r²SCAN run on TiNbRhAu (space group P4mm) finished: ΔHf = -0.4 eV atom⁻¹
r2SCAN+U run on Fe3Si2O8 (space group P21/c, monoclinic) finished: elastic constant C44 = 76.8 GPa, elastic constant C55 = 73.8 GPa, elastic constant C66 = 49.1 GPa, elastic constant C15 = -29.7 GPa, elastic constant C25 = -21.2 GPa, elastic constant C35 = -28.5 GPa
r2SCAN+rVV10 run on Ga2Rb2P2S9 (space group Pmn21, orthorhombic) finished: elastic constant C44 = 6.5 GPa, elastic constant C55 = 3.4 GPa, elastic constant C66 = 3.6 GPa
r²SCAN run on NbPt6Cu5 intermetallic (space group Cmmm, orthorhombic) finished: average net Bader charge per Nb atom = 1.72 e, average net Bader charge per Pt atom = -0.57 e, average net Bader charge per Cu atom = 0.34 e
r²SCAN run on Pt12AuIn3 intermetallic (space group P4/mmm, tetragonal) finished: mean atoms-in-molecules (AIM) basin volume for Pt = 17.0 Å^3, mean atoms-in-molecules (AIM) basin volume for Au = 15.8 Å^3, mean atoms-in-molecules (AIM) basin volume for In = 12.6 Å^3
r2SCAN+rVV10 run on C28H30N4O4 (space group P-1, triclinic) finished: E_hull = 179 meV/atom, cohesive energy = 4.95 eV atom⁻¹, ρ_calc = 1.39 g cm⁻³
r²SCAN run on SrNi3Au2 intermetallic (space group P6/mmm, hexagonal) finished: absolute local spin moment on Ni including SOC = 0.53 μB, total spin magnetization with SOC = 1.37 μB per formula unit
r²SCAN run on ordered ZrVGe0.5Si0.5 (space group P4mm, tetragonal) finished: Zr 4d projected DOS at the Fermi level (states/eV per Zr atom) = 0.46, V 3d projected DOS at the Fermi level (states/eV per V atom) = 0.71, Ge 4s projected DOS at the Fermi level (states/eV per Ge atom) = 0.003, Ge 4p projected DOS at the Fermi level (states/eV per Ge atom) = 0.056, Si 3p projected DOS at the Fermi level (states/eV per Si atom) = 0.048
r2SCAN+rVV10 run on C22H22N6O4 (space group P-1) finished: ΔHf = -0.2 eV atom⁻¹
r²SCAN run on strontium ruthenium oxide (SrRuO4) (space group I41/amd, tetragonal) finished: shear modulus μ = 18.4 GPa, Young's modulus E = 50.4 GPa, Poisson coefficient = 0.37, ρ_calc = 4.21 g cm⁻³, bulk modulus under hydrostatic loading = 63.6 GPa, universal elastic anisotropy index = 5.9
r²SCAN run on La2B5 (space group C2/c) finished: DOS(EF) = 0.27 per eV per atom
r²SCAN run on SrIr2Sn2 (space group P4/nmm) finished: shear modulus μ = 35.2 GPa, Young's modulus E = 95.9 GPa, Poisson coefficient = 0.36, ρ_calc = 10.6 g cm⁻³, bulk modulus under hydrostatic loading = 116 GPa, universal elastic anisotropy index = 0.08